Computed values

With r2SCAN+rVV10, we obtain for cubic ZrO2 (110) on top of HfO2 (011) [Pbca] an ideal work of separation of 2.30 J/m², a minimum atom–atom distance between film and substrate of 1.94 angstrom and an interfacial dipole of -0.607 eV. With r2SCAN+rVV10 with HSE06 band edges, we obtain for a cubic CsF (100)/rhombohedral CaPtF6 (11-20) stack a band offset VBM(CsF) − VBM(CaPtF6) of 1.58 eV and a band offset CBM(CsF) − CBM(CaPtF6) of 4.28 eV.